Computed values

Within PBEsol ΔSCF on r2SCAN geometries, the point defect V<sub>Ti</sub> in rutile TiO<sub>2</sub> (#136) (charge -4, atom: O with 2 Ti at 1.80 to 1.81 Å, 2.1 Å from the defect) (remark: such values missed their lab check) is found to have a core-level O 1s binding-energy shift (relative to the perfect crystal) of -0.39 eV.
Within r2SCAN ΔSCF, the O atom (of those within 4 Å) whose 1s level changes most at interstitial H (charge -1) in amorphous oxide with a metal composition of In:Ga:Zn = 3:1:2 (remark: not checked against measurements; a learned potential made the glass; without the cell's charged background, about 0.2 eV higher per unit of positive charge; some sites aren't minima in HSE06; some sites include a lasting rearrangement of the glass; most sites probably have a lower form) is found to have a core-level O 1s binding-energy shift (relative to its element's mean in the defect-free film, mean over 22 sites) of -0.26 eV, a core-level O 1s binding-energy shift (relative to its element's mean in the defect-free film, lowest of 22 sites) of -0.82 eV, a core-level O 1s binding-energy shift (relative to its element's mean in the defect-free film, highest of 22 sites) of 0.17 eV, a core-level O 1s binding-energy shift (relative to its element's mean in the defect-free film, mean over the 7 sites where it's bonded to 2 In and 1 Ga) of -0.16 eV and a core-level O 1s binding-energy shift (relative to its element's mean in the defect-free film, mean over the 4 sites where it's bonded to 2 In and 1 Zn) of -0.54 eV.
An O atom (neighbours Zn at 2.05 Å (which has 4 O), In at 2.18 Å (6 O), In at 2.21 Å (5 O), In at 2.29 Å (5 O); 2.87 Å from the defect) at an O vacancy holding one H (charge +1; as H on metal; the missing O was bonded to 1 In, 1 Ga and 2 Zn; nearest metals Zn at 1.9 Å, Ga at 1.9 Å, In at 2.2 Å, Zn at 2.4 Å and In at 3.4 Å) in amorphous In-Ga-Zn oxide (In:Ga:Zn = 1:1:2) was studied in LAK ΔSCF on r2SCAN geometries (remark: not checked against measurements; a learned potential made the glass; without the cell's charged background, about 0.2 eV higher per unit of positive charge), where its core-level O 1s binding-energy shift (relative to its element's mean in the defect-free film) equals -0.49 eV.
Within r2SCAN ΔSCF on r2SCAN+rVV10 geometries, an O atom (in C5H10O2; bonded to H and C; accepting an H bond from O) of reacted tBuCOOH (turned into C6H13O2 (with CH3 from the slab, on Si)) on α-cristobalite SiO<sub>2</sub>(101) with OSiMe3 and OH coverages of 2.4 and 2.4 nm⁻² (θ = 0.61 nm⁻²) (remark: not checked against measurements; one of several forms of this termination; other products may be lower) is found to have a core-level O 1s binding-energy shift (relative to O bonded to H and C in gaseous tBuCOOH) of -1.87 eV, an initial-state part of the O 1s shift (relative to O bonded to H and C in gaseous tBuCOOH) of -0.70 eV and a final-state (screening) part of the O 1s shift (relative to O bonded to H and C in gaseous tBuCOOH) of -1.17 eV.
An O atom (neighbours Ga at 1.83 Å (which has 4 O), Zn at 2.03 Å (4 O), In at 2.08 Å (4 O); 2.61 Å from the defect) at interstitial H (charge -1; as H on metal; nearest metals Zn at 1.7 Å, In at 2.1 Å, Zn at 2.9 Å, In at 2.9 Å and Ga at 3.3 Å) in low-density non-crystalline InGaZnO<sub>4</sub> (mass density 4.75 g/cm³) was studied in LAK ΔSCF on r2SCAN geometries (remark: not checked against measurements; a learned potential made the glass; usually not the lowest form at this charge; without the cell's charged background, about 0.2 eV higher per unit of positive charge), where its core-level O 1s binding-energy shift (relative to its element's mean in the defect-free film) equals -0.55 eV.
The Ga<sub>Sn</sub>–Nb<sub>Sn</sub> pair in rutile SnO<sub>2</sub> (charge 0, atom: O with 1 Nb at 1.92 Å, 1 Sn at 2.09 Å and 1 Ga at 2.17 Å, 1.9 Å from the defect) was studied in r2SCAN ΔSCF (remark: such values missed their lab check), where its core-level O 1s binding-energy shift (relative to the perfect crystal) equals -0.05 eV, its initial-state part of the O 1s shift (relative to the perfect crystal) equals 0.25 eV and its final-state (screening) part of the O 1s shift (relative to the perfect crystal) equals -0.30 eV.
An O atom (in C5H7O2; bonded to C, and to Hf of the surface; accepting an H bond from O) of reacted acetylacetone (enol) (split into C5H7O2 (on Hf) and H (on O)) on clean monoclinic HfO<sub>2</sub>(001) surface (θ = 0.95 nm⁻²) was studied in HSE06 ΔSCF on r2SCAN+rVV10 geometries (remark: not checked against measurements; the surface is metastable, as it has a lower form; other products may be lower), where its core-level O 1s binding-energy shift (relative to O bonded to C in gaseous Hacac) equals 0.84 eV.
Within HSE06 ΔSCF on r2SCAN geometries, As on O's site in beta-Ga2O3 (C2/m) (charge +1, on the O site with 3 Ga at 1.84 to 1.94 Å, atom: O with 1 As at 1.94 Å and 3 Ga at 1.97 to 2.23 Å, 1.9 Å from the defect) (remark: such values missed their lab check) is found to have a core-level O 1s binding-energy shift (relative to the same site in the perfect crystal) of 1.76 eV and a core-level O 1s binding-energy shift (relative to the mean over O's sites in the perfect crystal) of 1.89 eV.